Formula; Space group; Method; Shear modulus [GPa]; Young's modulus [GPa]
monoclinic RbTl3PbS3; P2_1/m; r²SCAN+rVV10; 11; 27